DFT results

Ni2IrZn (space group Pmm2) / DFT-r2SCAN / interband contribution to ε_2 at 3 eV 15 / interband contribution to ε_2 at 5 eV 6.7
VCo2Cu (space group Fm-3m, #225) / DFT-r2SCAN / reflectivity (450 nm) 71 % / reflectivity (550 nm) 64 % / reflectivity (633 nm) 59 % / reflectivity (650 nm) 59 %
inverse perovskite Ti3InN / DFT-r2SCAN / occupation n_3d per Ti atom 2.8 / centroid of the occupied Ti 3d PDOS (E_F = 0) -2.08 eV / occupation n_5s per In atom 1.2 / centroid of the occupied In 5s PDOS (E_F = 0) -6.89 eV / occupation n_5p per In atom 2.7 / centroid of the occupied In 5p PDOS (E_F = 0) -2.77 eV
LaCeTh2N4 (space group P2/m, #10) / DFT-HSE06 / magnitude of the largest Ce magnetic moment within atomic spheres 0.94 μ_B
Sc3TiTa3N8 (space group R-3m, #166) / DFT-r2SCAN / plasma frequency 4.77 eV / Fermi-surface rms average of v_F 6.57 ×10⁵ m/s / ρλ 15.2 ×10⁻¹⁶ Ω m² / minimum unscreened plasma frequency 3.98 eV / largest principal plasma frequency 5.12 eV / ρλ along the most favorable axis 13.3 ×10⁻¹⁶ Ω m²
Ba4CaNb3O12 (space group Im-3m, #229) / DFT-r2SCAN / absorption cross section per unit volume of a small sphere in water from 400 to 700 nm 0.43 μm²/μm³ / absorption cross section per unit volume of a small sphere in water from 700 to 1350 nm 2.7 μm²/μm³
NaCaTaO4 (space group Cmcm, #63) / DFT-r2SCAN / occupation n_5d per Ta atom 2.5 / VBM-referenced center of mass of the occupied Ta 5d partial DOS -2.66 eV / occupation n_2p per O atom 5.0 / VBM-referenced center of mass of the occupied O 2p partial DOS -1.60 eV
U(BH4)3 (space group Fm-3c, #226) / DFT-r2SCAN / magnetization M 0.19 Bohr magnetons per atom
Y6Sb5S (space group C2/m, #12) / r2SCAN+rVV10 / density of states at the Fermi energy including spin-orbit interaction 0.19 per eV per atom
Tl2CdMnF6 (space group Fm-3m, #225) / r2SCAN+U / band gap pressure coefficient -55.1 meV/GPa / computed band gap volume deformation potential 3.99 eV / computed direct-gap volume deformation potential a_V 3.96 eV / fractional change in magnetic moment per fractional change in volume 0.02 / B 72.3 GPa
Rb2VO3 (space group Cmcm) / r2SCAN+U / shortest V–O bond length 1.71 angstrom / shortest Rb–O bond length 2.86 angstrom
MnFeOTe (space group P21/m) / DFT-r2SCAN / E_form -0.95 eV atom⁻¹
Ti3ZnAl2 (space group P4/mmm, #123) / DFT-r2SCAN / shortest Ti–Zn bond length 2.79 angstrom / shortest Al–Al distance 2.81 angstrom / shortest Ti–Ti distance 2.81 angstrom
Li4RhH4 (space group I4/m, #87) / DFT-r2SCAN / partial DOS of Rh 4d states at E_F per eV and Rh atom 0.34 / partial DOS of H 1s states at E_F per eV and H atom 0.047
RbCmO2 (space group R-3m, #166) / DFT-r2SCAN / E_form -2.72 eV atom⁻¹
Pt12In3Bi (space group P4/mmm, #123) / DFT-r2SCAN / E_form -0.34 eV atom⁻¹
Mn2ZnC (space group R3m, #160) / DFT-r2SCAN / interband contribution to ε_2 at 0.5 eV 45 / interband contribution to ε_2 at 0.75 eV 48 / interband contribution to ε_2 at 1 eV 39 / interband contribution to ε_2 at 1.25 eV 31 / interband contribution to ε_2 at 1.5 eV 22 / interband contribution to ε_2 at 2 eV 18
Pt2CuSn (space group I4/mmm) / DFT-r2SCAN / reflectivity (450 nm) 47 % / reflectivity (550 nm) 47 % / reflectivity (633 nm) 51 % / reflectivity (650 nm) 52 %
Sc6PdP2Se3 (space group C2/m, #12) / DFT-r2SCAN / ⟨V_Bader⟩(Sc) 11.1 Å3 / ⟨V_Bader⟩(Pd) 29.1 Å3 / ⟨V_Bader⟩(P) 27.6 Å3 / ⟨V_Bader⟩(Se) 29.1 Å3
CsHg3Cl7 (space group C2/m, #12) / DFT-HSE06 / computed minimum direct band gap 3.56 eV / computed electronic band gap E_g with SOC included 3.45 eV / computed lowest direct bandgap including spin-orbit interaction 3.55 eV
K2HfTe3O12 (space group R-3m) / DFT-r2SCAN / shortest Te–O bond length 1.87 angstrom / shortest Hf–O bond length 2.05 angstrom / shortest K–O bond length 3.10 angstrom
La3Hg2 (space group I4/mmm) / DFT-r2SCAN / shortest La–Hg bond length 3.31 angstrom
CaAg2SiTe4 (space group I-42m, #121) / r2SCAN+rVV10 / effective mass of electrons 0.92 m0
CaY4In5 (space group P4/mmm) / DFT-r2SCAN (remark: metallic, and in good metals electrons carry most of the heat) / Pugh ratio (K/G) 2.37 / longitudinal wave speed c_L 3.79 km s⁻¹ / shear sound velocity 1.97 km s⁻¹ / mean sound speed 2.21 km s⁻¹ / θ_Debye 219 K / minimum lattice thermal conductivity κ_min 0.48 W m⁻¹ K⁻¹